First-principles data

Compound; Space group; Functional; Bulk modulus [GPa]
RbZn₂Sb₂; No. 139; r2SCAN; 28
Mo₅Si₂As; No. 69; r2SCAN; 248
Cs₂CoReO₆; No. 1; r²SCAN+U; 18
Cu₂HgSiSe₃S; No. 8; r2SCAN; 69
K₂ZnV₂O₇; No. 136; r²SCAN+U; 41
Fe₄Zn₉; No. 217; r2SCAN; 109
VCrB₈; No. 10; r²SCAN+rVV10; 260
CaSm₂Ni₂; No. 166; r2SCAN; 37
LiVO₃; No. 148; r²SCAN+rVV10; 106
Er₂NiH₆; No. 139; r2SCAN; 113
β-LiGaO₂; -; r2SCAN; 95
ZrSe2; Fd-3m; r²SCAN+rVV10; 42
Ir₃Ge₂Te; No. 14; LDA; 191
AlGeSe; No. 166; r²SCAN+D4; 35
Cu₂CdO₄; No. 131; r²SCAN+U; 87
Rb4Cu3MgF12; Im-3; r2SCAN; 67
Pb₂CoMnO₆; No. 146; r²SCAN+U; 128
Ga₃N₂O₂F₁₁; No. 12; r²SCAN+rVV10; 69
Au₂Zn₃; No. 139; r2SCAN; 122
Ti₂Rh₆B; No. 225; r2SCAN; 251
Fe₂Ga₃N₅; No. 44; r2SCAN; 185
NaBa4Y2B8O18IBr2; P42nm; r2SCAN; 52
SnTa₂O₆; No. 162; r2SCAN; 103
CsBa₅Ta₄Nb₂O₁₈; No. 123; r2SCAN; 190